DFT results

When substitutional vanadium on the Ti site in tetragonal AlNTi (I-4m2, no. 119) (1 of 10 replaced) is calculated with r2SCAN+rVV10, the density of states within about 0.4 eV of the Fermi energy is 0.474 states/eV per atom.

When the Li_Pd defect in orthorhombic GaInNb2Pd4 (Pmmm, no. 47) (1 of 16 replaced) is calculated with r²SCAN, the density of states within about 0.4 eV of the Fermi energy is 0.609 states/eV per atom.

We ran optB88-vdW on Au substituting for Cu in IrCoCuSi (F-43m) (1 in 8) and found that its density of states within about 0.4 eV of the Fermi energy is 0.699 states/eV per atom.

When tetragonal Nb2O6Ta (P4_2/mnm, no. 136) is calculated with GGA-PBEsol, the density of states within about 0.4 eV of the Fermi energy is 0.338 states/eV per atom.

We ran LDA+U on the neutral O_i defect in cubic plutonium(IV) oxide (PuO2) (Fm-3m, no. 225) (cell size N_atoms = 24) (remark: doubtful) and found that its density of states within about 0.4 eV of the Fermi energy is 0.470 states/eV per atom and its spin polarization around the Fermi energy is 95.26 %.

We ran r²SCAN on tetragonal Ag2Si2Sr (I4/mmm, no. 139) and found that its density of states within about 0.4 eV of the Fermi energy is 0.294 states/eV per atom.

We ran GGA-PBEsol on Sr3RhIn3Sn2 (P31m) (remark: doubtful: the average over energy may be far from the value at the Fermi level itself, and can even change the other way) and found that its density of states within about 0.4 eV of the Fermi energy is 0.533 states/eV per atom.

We ran HSE on tetragonal MnNi5P (P4/mmm, no. 123) and found that its density of states within about 0.4 eV of the Fermi energy is 0.277 states/eV per atom, its spin polarization around the Fermi energy is -6.95 % and its largest atomic spin magnetic moment is 4.102 μB.

We ran HSE on the neutral Al_Ca defect in tetragonal AlCaPt2Sc (I-4m2, no. 119) (cell size N_atoms = 25) and found that its density of states within about 0.4 eV of the Fermi energy is 0.405 states/eV per atom.

When Cd substituting for Zn in Y2Pd4ZnSi3 (P-4m2) (1 in 4) is calculated with r²SCAN, the density of states within about 0.4 eV of the Fermi energy is 0.509 states/eV per atom.

We ran r2SCAN+rVV10 on orthorhombic Cl2IV (Amm2, no. 38) (remark: doubtful: the average over energy may be far from the value at the Fermi level itself, and can even change the other way) and found that its density of states within about 0.4 eV of the Fermi energy is 0.365 states/eV per atom.

We ran GGA-PBEsol on the neutral Ga_Te defect (next to 1 Ga and 5 In) in tetragonal ordered In0.625Ga0.375Te (I4/mmm, no. 139) (cell size N_atoms = 32) and found that its density of states within about 0.4 eV of the Fermi energy is 0.384 states/eV per atom.